Task: estimate the r²SCAN result for germanium and cerium co-doped tetragonal-phase ZrO₂ (P42/nmc), at 6.25% and 6.25% of cation sites, respectively (zero stress, one Zr₂₈Ge₂Ce₂O₆₄ special quasirandom structure (SQS)) (remark: not checked against measurements).
Answer: mean optical permittivity 5.19

Task: estimate the HISS + one-dimensional multiphonon theory with HSE06 coupling result for the C-H pair (Cᵢ–Hᵢ) in 4H-carborundum (total magnetization (μB): 0 for q = +1, 1 for q = 0) (remark: other routes probably dominate; such values missed their lab check badly, and real capture can be far faster).
Answer: direct multiphonon capture cross-section at 300 K (electron capture at charge +1) 2.2e-21 cm²